{"formula": "Li2MgGeS4", "sg": "Pmn2_1", "xc": "r2SCAN", "avg. Bader charge (Li) [e]": 0.89, "avg. Bader charge (Mg) [e]": 1.68, "avg. Bader charge (Ge) [e]": 1.48, "avg. Bader charge (S) [e]": -1.23}
{"formula": "Sr2CeHfAs4", "sg": "P2/m", "xc": "r2SCAN+rVV10", "avg. Bader charge (Sr) [e]": 1.41, "avg. Bader charge (Ce) [e]": 1.65, "avg. Bader charge (Hf) [e]": 1.89, "avg. Bader charge (As) [e]": -1.59}
{"formula": "Ca6SeS5", "sg": "C2/m", "xc": "r2SCAN", "avg. Bader charge (Ca) [e]": 1.52, "avg. Bader charge (Se) [e]": -1.48, "avg. Bader charge (S) [e]": -1.53}
{"formula": "C15H15BrN4", "sg": "P2_1/m", "xc": "r2SCAN+rVV10", "avg. Bader charge (C) [e]": 0.31, "avg. Bader charge (H) [e]": 0.10, "avg. Bader charge (N) [e]": -1.33, "avg. Bader charge (Br) [e]": -0.77}
{"formula": "Ti4Rh3Pd2", "sg": "C2/m", "xc": "r2SCAN", "avg. Bader charge (Ti) [e]": 1.43, "avg. Bader charge (Rh) [e]": -1.23, "avg. Bader charge (Pd) [e]": -1.02}
{"formula": "Tl2CeGeS4", "sg": "P2/m", "xc": "r2SCAN+rVV10", "avg. Bader charge (Tl) [e]": 0.59, "avg. Bader charge (Ce) [e]": 1.92, "avg. Bader charge (Ge) [e]": 0.93, "avg. Bader charge (S) [e]": -1.01}
{"formula": "ruthenium", "sg": "P6_3/mmc", "xc": "r2SCAN", "avg. Bader charge (Ru) [e]": 0.00}
{"formula": "K2VBr5", "sg": "C2", "xc": "r2SCAN+U+rVV10", "avg. Bader charge (K) [e]": 0.87, "avg. Bader charge (V) [e]": 1.59, "avg. Bader charge (Br) [e]": -0.67}
{"formula": "V3Ni4Si4", "sg": "Immm", "xc": "r2SCAN", "avg. Bader charge (V) [e]": 1.12, "avg. Bader charge (Ni) [e]": -0.67, "avg. Bader charge (Si) [e]": -0.17}
{"formula": "Fe3PtN", "sg": "Pm-3m", "xc": "r2SCAN", "avg. Bader charge (Fe) [e]": 0.88, "avg. Bader charge (Pt) [e]": -1.13, "avg. Bader charge (N) [e]": -1.52}
{"formula": "MgInGaS4", "sg": "I-4", "xc": "r2SCAN", "avg. Bader charge (Mg) [e]": 1.67, "avg. Bader charge (In) [e]": 1.34, "avg. Bader charge (Ga) [e]": 1.32, "avg. Bader charge (S) [e]": -1.08}
{"formula": "C14H13BClF2N3O", "sg": "P-1", "xc": "r2SCAN+rVV10", "avg. Bader charge (F) [e]": -0.86}
{"formula": "TaNi6Sn", "sg": "P4/mmm", "xc": "r2SCAN", "avg. Bader charge (Ta) [e]": 1.36, "avg. Bader charge (Ni) [e]": -0.31, "avg. Bader charge (Sn) [e]": 0.50}
{"formula": "CaLaAl2", "sg": "Amm2", "xc": "r2SCAN", "avg. Bader charge (Ca) [e]": 1.34, "avg. Bader charge (La) [e]": 1.20, "avg. Bader charge (Al) [e]": -1.27}
{"formula": "LaIrSn3", "sg": "I4mm", "xc": "r2SCAN", "avg. Bader charge (La) [e]": 1.55, "avg. Bader charge (Ir) [e]": -1.46, "avg. Bader charge (Sn) [e]": -0.03}
{"formula": "Ca4Ga3Si", "sg": "Pmm2", "xc": "r2SCAN", "avg. Bader charge (Ca) [e]": 1.35, "avg. Bader charge (Ga) [e]": -1.28, "avg. Bader charge (Si) [e]": -1.58}
{"formula": "KTl2IrBr8", "sg": "P2/m", "xc": "r2SCAN+rVV10", "avg. Bader charge (K) [e]": 0.85, "avg. Bader charge (Tl) [e]": 0.80, "avg. Bader charge (Ir) [e]": 0.77, "avg. Bader charge (Br) [e]": -0.40}
{"formula": "Sc6ZrSn", "sg": "P4/mmm", "xc": "r2SCAN", "avg. Bader charge (Sc) [e]": 0.83, "avg. Bader charge (Zr) [e]": -2.49, "avg. Bader charge (Sn) [e]": -2.27}
{"formula": "cesium hexachlorogermanate", "sg": "Fm-3m", "xc": "r2SCAN+rVV10", "avg. Bader charge (Cs) [e]": 0.87, "avg. Bader charge (Ge) [e]": 1.93, "avg. Bader charge (Cl) [e]": -0.61}
{"formula": "Ca12MgCu6", "sg": "Im-3", "xc": "r2SCAN", "avg. Bader charge (Ca) [e]": 1.16, "avg. Bader charge (Mg) [e]": -3.07, "avg. Bader charge (Cu) [e]": -1.82}
{"formula": "CeRh2As2", "sg": "P4/nmm", "xc": "r2SCAN", "avg. Bader charge (Ce) [e]": 1.59, "avg. Bader charge (Rh) [e]": -0.50, "avg. Bader charge (As) [e]": -0.30}
{"formula": "K2LiMnBr5", "sg": "Cmc2_1", "xc": "r2SCAN+U+rVV10", "avg. Bader charge (K) [e]": 0.84, "avg. Bader charge (Li) [e]": 0.91, "avg. Bader charge (Mn) [e]": 1.31, "avg. Bader charge (Br) [e]": -0.78}
{"formula": "(C4H4N2)(C4H4O4)", "sg": "P-1", "xc": "r2SCAN+rVV10", "avg. Bader charge (C) [e]": 0.69, "avg. Bader charge (H) [e]": 0.26, "avg. Bader charge (O) [e]": -1.23, "avg. Bader charge (N) [e]": -1.30}
{"formula": "Cs3Ag2HP4O14", "sg": "P-1", "xc": "r2SCAN", "avg. Bader charge (Cs) [e]": 0.91, "avg. Bader charge (Ag) [e]": 1.11, "avg. Bader charge (H) [e]": 0.67, "avg. Bader charge (P) [e]": 3.84, "avg. Bader charge (O) [e]": -1.50}
{"formula": "Hf2Ir2Al", "sg": "Immm", "xc": "r2SCAN", "avg. Bader charge (Hf) [e]": 1.72, "avg. Bader charge (Ir) [e]": -2.64, "avg. Bader charge (Al) [e]": 1.84}
{"formula": "TeSO5", "sg": "P-1", "xc": "r2SCAN+rVV10", "avg. Bader charge (Te) [e]": 2.61, "avg. Bader charge (S) [e]": 4.05, "avg. Bader charge (O) [e]": -1.33}
{"formula": "MnV4S8", "sg": "C2/m", "xc": "r2SCAN", "avg. Bader charge (Mn) [e]": 1.29, "avg. Bader charge (V) [e]": 1.55, "avg. Bader charge (S) [e]": -0.93}
{"formula": "Mg3Ga", "sg": "P6_3/mmc", "xc": "r2SCAN", "avg. Bader charge (Mg) [e]": 1.23, "avg. Bader charge (Ga) [e]": -3.69}
{"formula": "MnNi14Zn", "sg": "Amm2", "xc": "r2SCAN", "avg. Bader charge (Mn) [e]": 0.64, "avg. Bader charge (Ni) [e]": -0.06, "avg. Bader charge (Zn) [e]": 0.20}
{"formula": "CsLi6NbO6", "sg": "R-3m", "xc": "r2SCAN", "avg. Bader charge (Cs) [e]": 0.74, "avg. Bader charge (Li) [e]": 0.88, "avg. Bader charge (Nb) [e]": 2.85, "avg. Bader charge (O) [e]": -1.48}
{"formula": "Ti2Ir5Si", "sg": "Pbam", "xc": "r2SCAN", "avg. Bader charge (Ti) [e]": 1.63, "avg. Bader charge (Ir) [e]": -0.87, "avg. Bader charge (Si) [e]": 1.07}
{"formula": "Ti4BN2", "sg": "Cmcm", "xc": "r2SCAN", "avg. Bader charge (Ti) [e]": 1.44, "avg. Bader charge (B) [e]": -1.99, "avg. Bader charge (N) [e]": -1.88}